N12 predicts that the (10-10) surface of La3AuGa3Ge2 in P-62m (6.3 Å film) has a theoretical energy band gap of 0.00 eV.

mBEEF predicts that a (0001)-oriented rhombohedral Ag4In surface in No. 166 (11.7 Å thick layer) has a theoretical energy band gap of 0.00 eV.

DFT-r2SCAN predicts that a (1 1 0)-oriented monoclinic Sc6S5 surface in No. 12 (10.3 Å thick layer) has a theoretical energy band gap of 0.00 eV.

optB88-vdW predicts that a sheet of monoclinic HfZrTiS6 in No. 8 (2 ML) has a theoretical energy band gap of 0.65 eV.

DFT-PBEsol predicts that monoclinic ordered Na0.5Li0.5VSe0.25S1.75 in No. 8 has a theoretical energy band gap of 0.42 eV.

DFT-HSE06 predicts that tetragonal ZrV2B2 in No. 139 has a theoretical energy band gap of 0.00 eV.

HSE06+D3(BJ) predicts that TiMoS2SeTe in Pm has a theoretical energy band gap of 0.00 eV.

DFT-r2SCAN gives a (10-10)-oriented hexagonal ScPt3Al2 surface in No. 194 (7.4 Å thick layer) a theoretical energy band gap of 0.00 eV.

DFT-HSE06 predicts that Zn4Si3GeO12 in P-1 has a theoretical energy band gap of 5.20 eV.

rVV10 predicts that a sheet of rhombohedral sodium hexachloropalladate in No. 148 (2 ML) has a theoretical energy band gap of 1.52 eV.

DFT-PBEsol gives monoclinic ordered HfTe0.75Se0.25 in No. 5 a theoretical energy band gap of 0.00 eV.

LDA (VWN) predicts that tetragonal ordered Hf0.5Zr0.5O2 in No. 125 has a theoretical energy band gap of 3.78 eV.

HSE03 gives a (11-20)-oriented trigonal NiSiP2 surface in No. 156 (6.9 Å thick layer) a theoretical energy band gap of 0.00 eV.

DFT (LDA) predicts that a (10-10)-oriented Ti2InN MAX phase surface (13.2 Å thick layer) has a theoretical energy band gap of 0.00 eV. As measured, bulk Ti2InN (Cr2AlC type, P63/mmc) has a band gap of 0 eV (a metal, no gap).

DFT-HSE06 gives a (1 0 0)-oriented orthorhombic La3PdGe3 surface in No. 44 (10.6 Å thick layer) a theoretical energy band gap of 0.00 eV.

DFT-HSE06 gives a (11-20) film of Cs3K2AuAs2 (film thickness ~9 Å, plane indexed on the ordered lattice) a theoretical energy band gap of 0.54 eV.